{"compound": "ZnGeN2", "space_group": "I-42d", "method": "r2SCAN", "EFG Vzz (Zn) [×10²¹ V/m²]": 2.72, "EFG asymmetry parameter η at the Zn site": 0.00, "magnitude of e²qQ/h at the Zn site [MHz]": 8.04, "highest Zn NQR frequency [MHz]": 2.41, "EFG Vzz (Ge) [×10²¹ V/m²]": -1.44, "EFG asymmetry parameter η at the Ge site": 0.00}
{"compound": "Mn2ZrGeC", "space_group": "Cmcm", "method": "r2SCAN", "avg. Bader vol. (Zr) [Å^3]": 13.5, "avg. Bader vol. (Mn) [Å^3]": 11.9, "avg. Bader vol. (Ge) [Å^3]": 18.4, "avg. Bader vol. (C) [Å^3]": 13.3}
{"compound": "NaH6TeO6F", "space_group": "R3", "method": "r2SCAN+rVV10", "compression modulus [GPa]": 42}
{"compound": "KMg6P7O24", "space_group": "P21/m", "method": "r2SCAN", "avg. Bader vol. (K) [Å^3]": 18.7, "avg. Bader vol. (Mg) [Å^3]": 4.9, "avg. Bader vol. (P) [Å^3]": 2.7, "avg. Bader vol. (O) [Å^3]": 14.8}
{"compound": "GaCo2Ge", "space_group": "P4/mmm", "method": "r2SCAN", "interband part of Im ε(ω) at a photon energy of 0.5 eV": 47, "interband part of Im ε(ω) at a photon energy of 0.75 eV": 18, "interband part of Im ε(ω) at a photon energy of 1 eV": 11, "interband part of Im ε(ω) at a photon energy of 1.25 eV": 10, "interband part of Im ε(ω) at a photon energy of 1.5 eV": 11, "interband part of Im ε(ω) at a photon energy of 2 eV": 15}
{"compound": "La5Al2Sn2", "space_group": "Cmce", "method": "r2SCAN", "formation energy [eV per atom]": -0.61}
{"compound": "VMn2NaF8", "space_group": "Cmmm", "method": "r2SCAN+U", "electron DOS effective mass [m₀]": 28, "effective density of states for electrons at T = 300 K [per cm³]": 3.7e+21, "splitting between the lowest CB and the next like-spin CB [eV]": 1.24, "valence band DOS mass [m₀]": 34, "effective density of states for holes at T = 300 K [per cm³]": 5e+21, "spacing between the uppermost valence band and the next one of like spin [eV]": 0.00}
{"compound": "TaZr2HfN", "space_group": "P4/mmm", "method": "r2SCAN", "ρ × λ (worst axis) [×10⁻¹⁶ Ω m²]": 12.1}
{"compound": "Mn2ZrBC", "space_group": "Cmcm", "method": "r2SCAN", "minimum manganese–carbon bond distance d_min [Å]": 1.85, "minimum manganese–boron bond distance d_min [Å]": 2.16, "minimum zirconium–carbon bond distance d_min [Å]": 2.38}
{"compound": "PuAgCl6", "space_group": "R-3", "method": "r2SCAN+rVV10 shifted to the HSE06 gap", "n⊥c (λ = 589 nm)": 2.08, "refractive index at 589 nm for light polarized along c": 2.31}
{"compound": "Y3ScC2", "space_group": "C2/m", "method": "r2SCAN+rVV10", "elastic tensor component C11 [GPa]": 89.6, "elastic tensor component C12 [GPa]": 39.8, "elastic tensor component C13 [GPa]": 61.1, "elastic tensor component C22 [GPa]": 168, "elastic tensor component C23 [GPa]": 30.4, "elastic tensor component C33 [GPa]": 110}
{"compound": "Mg2Pd3O8", "space_group": "C2/m", "method": "r2SCAN", "band-gap shift per unit pressure [meV/GPa]": 10.0, "calculated band-gap deformation potential dE_g/d ln V [eV]": -1.32, "calculated hydrostatic deformation potential of the lowest direct gap (dE/d ln V) [eV]": -1.42, "inverse volume compressibility [GPa]": 133}
{"compound": "NiOHCl", "space_group": "R3m", "observed": "NiOHCl (C19 type, hexagonal 6-layer cell, R-3m): density = 3.57 g/cm³ (293 K, displacement in decalin)", "method": "r2SCAN+U+rVV10", "energy above the convex hull [meV per atom]": 42, "density [g/cm³]": 3.81}
{"compound": "MgSrK2Cl6", "space_group": "P21/c", "method": "HSE06", "calculated band-gap energy [eV]": 6.84}
{"compound": "Sc6PtSb2", "space_group": "P-62m", "method": "r2SCAN", "N(EF) [per eV per atom]": 0.68}
{"compound": "Sn4OF6", "space_group": "P212121", "system": "Sn-119 Mossbauer data", "method": "r2SCAN", "average Mössbauer isomer shift (IS) referenced to CaSnO3 or SnO2 [mm/s]": 3.22}